r²SCAN with HSE06 band edges run on ReSi on a Ge (110) substrate finished: barrier height ΦBn = 0.543 eV, barrier height ΦBp = 0.110 eV
r²SCAN+rVV10 with HSE06 band edges run on Ba3P14 (10-1) [P2_1/c] covered by Au (110) [Fm-3m], lattice match 3 (remark: this method failed a lab check: a barrier's change between two metals on one substrate) finished: barrier height ΦBn = 1.18 eV, barrier height ΦBp = 1.26 eV
r²SCAN+rVV10 with HSE06 band edges run on Sr3SiO (010) [Pnma] covered by LaZn (100) [Pm-3m], lattice match 3 (remark: this method failed a lab check: a barrier's change between two metals on one substrate) finished: barrier height ΦBn = 0.542 eV, barrier height ΦBp = 0.141 eV
r²SCAN+rVV10 with HSE06 band edges run on Sc2Se3 (001) [Fddd] covered by Bi (0001) [R-3m] (remark: this method failed a lab check: a barrier's change between two metals on one substrate) finished: barrier height ΦBn = 0.260 eV, barrier height ΦBp = 0.989 eV
r²SCAN with HSE06 band edges run on Dy on an In2AsP (110) substrate (remark: this method failed a lab check: a barrier's change between two contacts on one III–V crystal; this method failed a lab check: a barrier's change between two nitrides or other such compounds on Si or Ge; 4f levels left out) finished: barrier height ΦBn = -0.188 eV, barrier height ΦBp = 0.939 eV
r²SCAN+rVV10 with HSE06 band edges run on C2/m Ni3Sn4(20-1) on R-3m CuInO2(01-12) (remark: this method failed a lab check: a barrier's change between two metals on one substrate) finished: barrier height ΦBn = 0.295 eV, barrier height ΦBp = 1.39 eV
r²SCAN+rVV10 with HSE06 band edges run on TlF (100) [Pbcm] covered by Al (111) [Fm-3m] (remark: this method failed a lab check: a barrier's change between two metals on one substrate) finished: barrier height ΦBn = 1.03 eV, barrier height ΦBp = 2.46 eV
r²SCAN+rVV10 with HSE06 band edges run on Sb (0001) bonded to LaAlO3 (10−14) (rhombohedral perovskite structure) finished: barrier height ΦBn = 2.00 eV
r²SCAN+rVV10 with HSE06 band edges run on CoAl2O4 (110) [Fd-3m] covered by Ca (110) [Fm-3m] (remark: this method failed a lab check: a barrier's change between two metals on one substrate) finished: barrier height ΦBn = 1.66 eV, barrier height ΦBp = 3.43 eV
r²SCAN+rVV10 with HSE06 band edges run on P-6m2 ZrTe(10-10) on Fm-3m Mg2Sn(110) (remark: this method failed a lab check: a barrier's change between two metals on one substrate) finished: barrier height ΦBn = 0.164 eV, barrier height ΦBp = -0.123 eV
r²SCAN+rVV10 with HSE06 band edges run on LaBO3 (101) [Pnma] covered by LuMg (100) [Pm-3m] (remark: this method failed a lab check: a barrier's change between two metals on one substrate) finished: barrier height ΦBn = 1.39 eV, barrier height ΦBp = 5.34 eV
r²SCAN+rVV10 with HSE06 band edges run on InSe (0001) [R3m] covered by TaSi2 (0001) [P6_422] (remark: this method failed a lab check: a barrier's change between two metals on one substrate) finished: barrier height ΦBn = -0.105 eV, barrier height ΦBp = 1.23 eV
r²SCAN+rVV10 with HSE06 band edges run on 1L PdSe2 on a RuO2 (110) electrode (remark: this method failed a lab check: a barrier's change between two contacts, against spectra) finished: barrier height ΦBn = 1.26 eV, barrier height ΦBp = 0.981 eV
r²SCAN+rVV10 with HSE06 band edges run on La2O3 (01-11) [P-3m1] covered by Al (110) [Fm-3m] (remark: this method failed a lab check: a barrier's change between two metals on one substrate) finished: barrier height ΦBn = 1.48 eV, barrier height ΦBp = 3.79 eV
r²SCAN+rVV10 with HSE06 band edges run on Pm-3m HoTl(100) on Ia-3d Y3Al5O12(100) (remark: this method failed a lab check: a barrier's change between two metals on one substrate; 4f levels left out) finished: barrier height ΦBn = 1.03 eV, barrier height ΦBp = 5.22 eV
r²SCAN+rVV10 with HSE06 band edges run on LiAlSi (110) [F-43m] covered by TaB (010) [Cmcm] (remark: this method failed a lab check: a barrier's change between two metals on one substrate) finished: barrier height ΦBn = 0.329 eV, barrier height ΦBp = 0.135 eV
r²SCAN+rVV10 with HSE06 band edges run on Fm-3m Rh2P(110) on Cc Cu2SnS3(010) (remark: this method failed a lab check: a barrier's change between two metals on one substrate) finished: barrier height ΦBn = -0.140 eV, barrier height ΦBp = 0.743 eV
r²SCAN+rVV10 with HSE06 band edges run on InGaO3 (0001) [P6_3/mmc] covered by Hf3AlN (001) [Cmcm] (remark: this method failed a lab check: a barrier's change between two metals on one substrate) finished: barrier height ΦBn = -0.587 eV, barrier height ΦBp = 3.88 eV
r²SCAN+rVV10 with HSE06 band edges run on Cu3TaS4 (110) [P-43m] covered by TaN (10-11) [P-62m] (remark: this method failed a lab check: a barrier's change between two metals on one substrate) finished: barrier height ΦBn = 1.29 eV, barrier height ΦBp = 1.55 eV
r²SCAN+rVV10 with HSE06 band edges run on KLaS2 (10-14) [R-3m] covered by Ag (100) [Fm-3m] (remark: this method failed a lab check: a barrier's change between two metals on one substrate) finished: barrier height ΦBn = 0.973 eV, barrier height ΦBp = 2.47 eV
r²SCAN+rVV10 with HSE06 band edges run on P63/mmc Ti2AlN(0001) on P-3m1 Er2O2Se(0001) (remark: this method failed a lab check: a barrier's change between two metals on one substrate; 4f levels left out) finished: barrier height ΦBn = 0.580 eV, barrier height ΦBp = 2.39 eV
r²SCAN+rVV10 with HSE06 band edges run on Ga2O3 (0001) [R-3c] covered by PdSi (101) [Pnma] (remark: this method failed a lab check: a barrier's change between two metals on one substrate) finished: barrier height ΦBn = 1.84 eV, barrier height ΦBp = 2.80 eV
r²SCAN with HSE06 band edges run on Hf3Ge2 on a Ge (111) substrate finished: barrier height ΦBn = 0.401 eV, barrier height ΦBp = 0.252 eV
r²SCAN+rVV10 with HSE06 band edges run on C2/m CuAl(11-2) on P21/c As2Se3(010) (remark: this method failed a lab check: a barrier's change between two metals on one substrate) finished: barrier height ΦBn = 1.18 eV, barrier height ΦBp = 0.785 eV